C7H9NO2S [P1], P = 1 GPa by HSE06+D3 (remark: doubtful) => electron effective mass 1.99 m_e
In2Sc3YN6 [Amm2], -2.4% (001) biaxial strain by DFT-PBEsol (remark: doubtful) => electron effective mass 0.33 m_e
orthorhombic SnSe [Pnma], +0.75% [001] uniaxial strain by r2SCAN+rVV10 => electron effective mass 0.23 m_e
Al3PAsSb [P3m1] by DFT-PBEsol => electron effective mass 0.33 m_e
AlAgS2 [P3m1] by DFT (LDA) => electron effective mass 0.36 m_e
Al3InAs2P2 [P3m1], -1% [11-20] uniaxial strain by DFT-HSE06 => electron effective mass 0.35 m_e
Zn2MgCl6 [C2/m], -0.75% (001) biaxial strain by DFT-r2SCAN => electron effective mass 0.47 m_e
SnPb2CaTe3S [Pm] by SCAN => electron effective mass 0.28 m_e
Sr4Sb2S [I4/mmm] by DFT-PBEsol => electron effective mass 0.28 m_e
GaInO3 [R3m] by DFT-PBEsol => electron effective mass 0.12 m_e
TaYO4 [Cmc2_1] by revTPSS => electron effective mass 1.56 m_e
Ni4SrBa3O8 [Imm2], +1% strain along [001], no Poisson relaxation by DFT-r2SCAN (remark: doubtful) => electron effective mass 5.23 m_e
C26H16Se2 [P2_1/c] by rVV10 (remark: doubtful) => electron effective mass 1.44 m_e
C5H10N2Te2 [C2/c], P = 4 GPa by HSE06+D3(BJ) => electron effective mass 1.10 m_e
IrTe6Br3 [R-3c] by GLLB-SC => electron effective mass 0.39 m_e
C12H16NiO2S8 [P-1], P = 4 GPa by DFT (LDA) => electron effective mass 1.33 m_e
N [Immm] by HSE06+D3 => electron effective mass 2.13 m_e
LiCa2AgCl6 [R3], +2% biaxial strain in the (0001) plane by DFT-HSE06 => electron effective mass 0.49 m_e
Al2Ge2O7 [P4_32_12] by DFT-PBEsol => electron effective mass 0.33 m_e
inverse spinel TiMg2O4 [Imma] by DFT-PBEsol => electron effective mass 1.43 m_e
Ga2BiScO6 [P-3], in the unit cell of YScGa2O6 by mBEEF => electron effective mass 1.05 m_e
Mg2RuH6 [Fm-3m], +2% uniaxial strain along [111], other dimensions held by DFT-PBEsol => electron effective mass 0.71 m_e
InLu3O6 [R-3] by DFT-r2SCAN => electron effective mass 0.39 m_e
C8H9NOS [P-1], P = 3 GPa by SCAN+rVV10 (remark: doubtful) => electron effective mass 2.80 m_e
AuC6F5 [Cmcm] by r2SCAN+D3(BJ) => electron effective mass 0.90 m_e
CrCsS2O8 [P-3] by DFT-PBEsol (remark: doubtful) => electron effective mass 6.41 m_e
Pb4Sb6S13 [P1], P = 1.5 GPa by rVV10 => electron effective mass 0.35 m_e
Cd3Be2Se3Te2 [R3m] by DFT-r2SCAN => electron effective mass 0.14 m_e
Mg5CdSSe5 [P3m1] by DFT-PBEsol => electron effective mass 0.20 m_e
PbBaF6 [R-3] by DFT-PBEsol => electron effective mass 0.72 m_e
RhSrBaH5 [Imm2], +2.4% strain along [100], no Poisson relaxation by vdW-DF-cx => electron effective mass 0.67 m_e
SeOCl2 [Pca2_1] by TASK => electron effective mass 2.02 m_e